Q: What does r2SCAN+SOC give for substitutional iodine on the tellurium site (I_Te) (next to 3 Cu and 2 Ti) in a sheet of copper titanium telluride Cu2TiTe3 (8.33% I substitution) (remark: doubtful)?
A: The work function is 4.19 eV.

Task: estimate the rVV10 result for substitutional silicon on the arsenic site (Si_As) in AsNbO4 in P-1, No. 2 (1 out of 6).
Answer: energy of substitution -1.47 eV

Q: What does rVV10 give for Bi substituting for Se (site 2 of 3) in Ga8Te4Se3S in P1 (1 in 6)?
A: The cell parameter a is 4.033 angstrom, the cell parameter along the b axis is 6.971 angstrom, the c is 16.84 angstrom, the average distance from the dopant site to its 3 nearest neighbors is 2.721 angstrom and the relative change in volume per atom is 1.659 %.

Task: estimate the DFT (r2SCAN) result for the (001) surface of YNiAl3 in Pnma (21.1 Å film).
Answer: DOS near EF (about ±0.2 eV) 0.405 states/eV per atom

Q: What does hybrid DFT (HSE06) give for the (10-10) intermetallic Ba6Pt2Au surface in P-31m, No. 162 (thickness t = 13.7 Å) (remark: doubtful: it includes the strain energy of another functional's geometry)?
A: The surface energy σ is 0.49 J/m2.

Q: What does r2SCAN+rVV10 give for neutral antisite aluminum on the indium sublattice (Al_In) (site 2 of 3) in scandium indium aluminum nitride Sc4In3AlN8 in Pm, No. 6 (32-atom host supercell, chemical potentials taken from the elemental phases)?
A: The defect formation energy is -2.14 eV.

Q: What does N12 give for substitutional calcium on the strontium site (Ca_Sr) (site 2 of 2) in intermetallic Sr2ZnAl3 in Cm, No. 8 (1 out of 8)?
A: The DOS near EF (about ±0.4 eV) is 0.456 states/eV per atom.

Q: What does SevenNet-l3i5 (machine-learned potential) give for the (010) intermetallic Fe5Ir surface in Cmmm, No. 65 (thickness t = 13.0 Å)?
A: The surface energy σ is 3.60 J/m2.

Q: What does DFT (PBEsol) give for the strontium beryllium nitride SrBe2N2 in I4/mcm, No. 140?
A: The ΔEf is -1.13 eV per atom.

Q: What does DFT (PBEsol) give for the (110) intermetallic Nb2VAu surface in P4/mmm, No. 123 (thickness t = 11.4 Å) (remark: doubtful)?
A: The DOS near EF (about ±0.2 eV) is 0.912 states/eV per atom.

Task: estimate the hybrid DFT (HSE06) result for the (11-20) surface of V4AuAsN2 in P-6m2 (7.5 Å film).
Answer: calculated bandgap 0.00 eV

Task: estimate the r2SCAN+D3(BJ)-ATM result for intermetallic TiPd2Sn in I4/mmm, No. 139.
Answer: ΔEf -0.64 eV per atom

Task: estimate the hybrid DFT (HSE06) result for the (010) facet of copper tin sulfide Cu2SnS3 in Fdd2, No. 43 (thickness t = 5.7 Å).
Answer: calculated Eg^dir 1.257 eV

Task: estimate the rSCAN result for Ag substituting for Ti in TiO2-II in Pbcn (25% Ag).
Answer: net spin magnetic moment per cell 0.941 Bohr magnetons and largest single-site spin moment (m_max) 0.306 Bohr magnetons

Task: estimate the DFT (r2SCAN) result for Sr3Co2O4Cl2 in I4/mmm.
Answer: V/N 15.9 Å³ per atom

Q: What does MACE-MPA-0 (machine-learned potential) give for Sc3Ru2Pt in P4/mmm?
A: The Voigt–Reuss–Hill shear modulus is 66.82 GPa, the Young's modulus (Voigt–Reuss–Hill average) is 174.2 GPa, the elastic stiffness c11 is 260.9 GPa, the elastic stiffness c12 is 90.07 GPa, the elastic stiffness c13 is 90.33 GPa and the elastic stiffness c33 is 266.6 GPa.

Q: What does DFT (PBEsol) give for intermetallic Sc4Pd2Al in R-3m, No. 166?
A: The DOS near EF (about ±0.2 eV) is 0.850 states/eV per atom.

Task: estimate the hybrid DFT (HSE06) result for Ru substituting for Ta in L12 TaCo3 in Pm-3m (1 in 8).
Answer: energy of substitution 3.87 eV

Q: What does DFT-LDA give for the (10-10) surface of NiAgBi2 in P-3m1 (11.1 Å film)?
A: The work function is 4.23 eV.

Q: What does r2SCAN+D3(BJ) give for substitutional scandium on the tantalum site (Sc_Ta) (next to 1 S and 5 Se) in TaWSSe3 in Cm, No. 8 (1 out of 4)?
A: The DOS near EF (about ±0.4 eV) is 0.218 states/eV per atom.

Q: What does hybrid DFT (HSE06) give for substitutional gallium on the tin site (Ga_Sn) in SnGeSi4 in P-3m1, No. 164 (1 out of 6)?
A: The DOS near EF (about ±0.4 eV) is 0.061 states/eV per atom.

Task: estimate the DFT (PBEsol) result for Zr4V8W4CN7 in Fmm2, No. 42.
Answer: V/N 11.7 Å³ per atom

Task: estimate the MS0 result for the (110) surface of Ag9Cu in P4/mmm (8.1 Å film) (remark: doubtful: it includes the strain energy of another functional's geometry).
Answer: surface energy σ 1.01 J/m2

Q: What does DFT (r2SCAN) give for a thin film exposing the (110) face of intermetallic HfTiMnRh (ca. 9 Å thick, outermost manganese exchanged for copper) (remark: doubtful: a missing or small moment may come from starting with too little spin, or none)?
A: The work function is 4.06 eV.